{"compound": "thermal ALD of Rh on Rh(211) from Rh(CH2CHCH2)(CO)2, then O2, then H2", "system": "doses: 10 Pa for 2 s then 100 Pa for 10 s then 100 Pa for 10 s, with 5 s purges", "method": "a mean-field microkinetic model on RPBE//rev-vdW-DF2 (worse than guessing on published processes)", "remark": "this model missed its lab check; every site acts as a step edge in the model; the precursor already loosens a ligand as it lands; the model has no sink for the precursor's carbon, so any that stays limits growth; no sign that the precursor is stable; saturation is unsure, as dense layers rebuild the surface; the window has gaps; near this end, the outcome rests on a by-product's vapour pressure, which is very unsure", "highest temperature of the ALD window (scanned from 50 to 400 °C) [°C]": 400}